{"compound": "Be2(BO3)Br", "space_group": "R32", "method": "HSE06", "calculated least direct gap [eV]": 6.42}
{"compound": "schiavinatoite (NbBO4)", "method": "r2SCAN", "calculated least direct gap [eV]": 3.13}
{"compound": "Mg2SeS", "space_group": "R-3m", "method": "HSE06", "calculated least direct gap [eV]": 3.75}
{"compound": "S5O4", "space_group": "I-4", "method": "HSE06", "calculated least direct gap [eV]": 1.92}
{"compound": "LiLuZnWO6", "space_group": "R3", "method": "HSE06", "calculated least direct gap [eV]": 4.75, "density [g/cm³]": 7.62}
{"compound": "CdUO4", "space_group": "Cmmm", "method": "r2SCAN", "calculated least direct gap [eV]": 2.27}
{"compound": "Ge2SeS3", "space_group": "I-42d", "method": "HSEsol", "calculated least direct gap [eV]": 3.64, "density [g/cm³]": 1.86, "energy above competing phases [meV/atom]": 15}
{"compound": "LiRaBi", "space_group": "P6_3/mmc", "method": "HSE06", "calculated least direct gap [eV]": 0.86}
{"compound": "ScOF", "space_group": "Pmmn", "method": "HSE06+D3", "calculated least direct gap [eV]": 6.61, "density [g/cm³]": 3.85}
{"compound": "RaSr2Bi2", "space_group": "C2/c", "method": "HSE06", "calculated least direct gap [eV]": 0.92}
{"compound": "SiBO3F", "space_group": "R3", "method": "HSE06", "calculated least direct gap [eV]": 8.30}
{"compound": "CaP", "space_group": "P-62m", "method": "HSEsol", "calculated least direct gap [eV]": 1.65, "density [g/cm³]": 2.51, "energy above competing phases [meV/atom]": -32}
{"compound": "Ti2SnO6", "space_group": "P2_1/c", "method": "r2SCAN", "calculated least direct gap [eV]": 2.64}
{"compound": "CaLaF5", "space_group": "I4_1md", "method": "HSE06", "calculated least direct gap [eV]": 9.10}
{"compound": "Li3RhO3", "space_group": "P1", "method": "HSE06", "calculated least direct gap [eV]": 3.70}
{"compound": "alpha-ZrNI", "method": "HSE06", "calculated least direct gap [eV]": 2.16, "calculated band gap with spin-orbit coupling [eV]": 2.00}
{"compound": "LiBH4", "space_group": "I-42m", "method": "HSE06", "calculated least direct gap [eV]": 8.44}
{"compound": "NaPbBiTe3", "space_group": "Cm", "method": "HSE06", "calculated least direct gap [eV]": 0.81}
{"compound": "Ag2HgSiSe4", "space_group": "I-42m", "method": "HSE06+D3", "calculated least direct gap [eV]": 1.10, "density [g/cm³]": 6.38, "energy above competing phases [meV/atom]": 26}
{"compound": "Sr3SnSe4", "space_group": "R3m", "method": "HSE06", "calculated least direct gap [eV]": 1.21}
{"compound": "LiAsSe", "space_group": "P2/c", "method": "r2SCAN", "calculated least direct gap [eV]": 1.62}
{"compound": "LiBeBN2", "space_group": "Cmme", "method": "r²SCAN+rVV10", "calculated least direct gap [eV]": 4.29}
{"compound": "K2BaPtSe5", "space_group": "P2_1/m", "method": "HSE06", "calculated least direct gap [eV]": 1.99}
{"compound": "BaAs2", "space_group": "Pc", "method": "HSE06", "calculated least direct gap [eV]": 0.85}
{"compound": "Tl2Al4Te9", "space_group": "P-1", "method": "HSE06", "calculated least direct gap [eV]": 1.60}
{"compound": "RbIrF6", "space_group": "R-3", "method": "r2SCAN", "calculated least direct gap [eV]": 0.42}
{"compound": "PtRuP2S2", "space_group": "P21", "method": "PBE", "calculated least direct gap [eV]": 1.09}
{"compound": "RbTaF6", "space_group": "R-3", "method": "HSE06", "calculated least direct gap [eV]": 8.70, "density [g/cm³]": 4.40, "energy above competing phases [meV/atom]": 9}
{"compound": "MgPo", "space_group": "P6_3mc", "method": "HSEsol", "calculated least direct gap [eV]": 1.80, "density [g/cm³]": 5.37, "energy above competing phases [meV/atom]": -348, "experimental value": "MgPo (NiAs type, P63/mmc): density = 6.7 g/cm³ (calculated from lattice parameters)"}
{"compound": "Na2CoGeO4", "space_group": "Pc", "method": "r2SCAN", "calculated least direct gap [eV]": 1.54}
{"compound": "TlInP2S6", "space_group": "P-31c", "method": "HSE06", "calculated least direct gap [eV]": 1.76}
{"compound": "CsHfO2F", "space_group": "P4/mmm", "method": "HSE06", "calculated least direct gap [eV]": 4.81, "density [g/cm³]": 7.76, "energy above competing phases [meV/atom]": 272}